Calculated properties

At the PBEsol level, polar orthorhombic (Pca21) HfO2 with Mg on 3.12% of the cation sites and compensating vacancies on 1.56% of the O sites ((001) film at +2% biaxial strain, one quasi-random Hf31MgO63 cell, uniform polarization reversal with oxygen crossing the cation planes, through Pbcm) (remark: the same calculation in r2SCAN+rVV10 missed its lab check; real films switch at far lower fields) shows an Ec,int from the path's maximum slope, forward direction of 16.9 MV/cm and an intrinsic Ec from the steepest slope of the path (backward) of 16.9 MV/cm. At the r2SCAN ΔSCF on r2SCAN+rVV10 geometries level, a surface O atom (bonded to H and 2 Hf; donating an H bond to O; 0.2 Å below the adsorbate-free surface's top heavy atom) beside the adsorbed product of the step O-HfCl3* + H2O → O-HfCl2(OH)* + HCl (earlier: HfCl4 binds at O-H and loses Cl as HCl) on OH-terminated m-HfO2(001) (7.6 bridging OH nm⁻²) (adsorption density 0.95 nm⁻²) (remark: its lab check passed, but had no case like this; the product may have lower forms) shows an EB(O 1s) (adsorbate-free surface E_vac = 0, calibrated to one experimental line) of 536.26 eV, an EB(O 1s) − EB(substrate O 1s) of 0.96 eV, an O 1s CLS in the initial-state approximation, relative to the substrate peak of 0.14 eV and an O 1s core-level shift from the substrate line (final-state part only) of 0.82 eV. According to r2SCAN, Mn substituting for Si at the tetragonal MoSi2(110)/Ta-terminated WC-type TaN(0001) coincidence interface (one impurity atom per 0.71 nm², near-coincidence match of 4:9 surface cells, in-plane rotation 0.1°, misfit accommodated by straining TaN 2.8% and 2.5%) (remark: this method missed its lab check; an idealized interface, with no sites tried inside the TaN; the host has moments that may be an artifact; the conductor would break within itself first) has an effect of solute on work of separation, per solute atom, Rice-Wang (positive = cohesion-enhancing, negative = embrittling), TaN-side fracture surface carrying the solute of 0.65 eV and a shift in the work of separation per unit interface area due to segregation, for cleavage leaving the solute on TaN of 0.15 J m⁻². At the r2SCAN+rVV10 level, zinc blende BeO with Zn on 4.17% of the cation sites (stress-free, one quasi-random Be46Zn2O48 cell) shows a mean Bader charge on Be atoms of 1.75 e, a mean Bader charge on Zn atoms of 1.28 e and a mean Bader charge on O atoms of -1.74 e. According to RPBE, diffusion of the pair of substitutional S and a vacancy on Al sites along the coincidence interface of Al3Sc(111) with N-terminated WC-type TaN(0001) (domain-matched at 1:4 surface unit cells, 0° twist, TaN carrying strains of -1.6% and -1.6%) (remark: the same calculation in r2SCAN missed its lab check; an idealized interface) has a segregation energy of the defect from the Al3Sc lattice interior (negative = trapped at the boundary) of -1.14 eV. According to rev-vdW-DF2//r2SCAN+rVV10, the reaction O-H* + CoCp(CO)2 → O-Co(CO)2* + CpH (first ligand exchange) on α-Al2O3(0001), hydroxylated, 15.3 bridging OH groups/nm² (1.37 nm² supercell) (remark: r2SCAN+rVV10 missed its lab check on barriers) has a forward reaction barrier from the adsorbed state of 2.52 eV, an ETS relative to separated reactants of 1.82 eV and a barrier for the back reaction of the adsorbed products of 0.12 eV. According to HSE06 on r2SCAN geometries, GaAlAs2 (P-4m2) with Cd on 12.5% of the Ga sites (1.4×10²¹ cm⁻³) (ordered alloy, periodic array of neutral dopants, at the undoped r2SCAN lattice, no spin-orbit coupling) (remark: not checked against measurements) has a band velocity at the Fermi surface normalized to the undoped band's (corrected for the dopant array's band folding) of 0.95, an unfolded spectral weight at the Fermi wave vector kF of 73 %, a Cd contribution to the band at the Fermi level of 6.2 % and a contribution of the replaced host atom to the band at the Fermi surface before doping of 1.9 %. At the PBEsol level, the band of the C-O stretch of CO bonded to Ni and Ru (2 modes per cell) at the reacting site after the step Ni(CO)4 → Ni(CO)3* + CO* on clean Ru(0001) (1.0 nm² surface cell) (remark: not checked against measurements; the product may have lower forms) shows an IR intensity per cell from the dynamic dipole normal to the surface of 110 km/mol.